DFT results

At the HSE06 on r2SCAN geometries level, a Zn atom (bonded to 4 O at 1.91 to 2.07 Å) in In-Ga-Zn oxide (amorphous, 1:1:4 metal atomic ratio) (defect-free quenched configuration #3) (remark: such values missed their lab check; a learned potential made the glass) shows a nuclear quadrupole coupling constant C_Q of ⁶⁷Zn of -19.8 MHz. According to HSE06 on r2SCAN geometries, a Zn atom (bonded to 3 O at 1.89 to 1.93 Å) in amorphous InGaZnO4 (a-InGaZnO4) (defect-free quenched configuration #1) (remark: such values missed their lab check; a learned potential made the glass) has a nuclear quadrupole coupling constant C_Q of ⁶⁷Zn of 51.0 MHz. According to DFT (r2SCAN), a Zn atom (bonded to 5 O; 3.90 Å from the defect) at an O vacancy holding two H (charge +2; as one H on metal and a hydroxyl; the missing O was bonded to 1 In and 3 Zn; nearest metals Zn at 1.8 Å, In at 2.0 Å, Zn at 2.4 Å, Zn at 2.4 Å and In at 3.6 Å) in In-Ga-Zn oxide (amorphous, 5:1:6 metal atomic ratio) (remark: such values missed their lab check; a learned potential made the glass; includes a lasting rearrangement of the glass) has a nuclear quadrupole coupling constant C_Q of ⁶⁷Zn of -7.5 MHz and a quadrupolar asymmetry of 0.76. At the DFT (r2SCAN) level, a Zn atom (bonded to 4 O; 3.66 Å from the defect) at an O vacancy (charge +2; the missing O was bonded to 3 In; nearest metals In at 2.1 Å, In at 2.6 Å, In at 3.4 Å, In at 3.5 Å and In at 3.5 Å) in amorphous In-Zn oxide (In:Zn = 2:1) (remark: such values missed their lab check; a learned potential made the glass) shows a nuclear quadrupole coupling constant C_Q of ⁶⁷Zn of -20.5 MHz and a quadrupolar asymmetry of 0.81.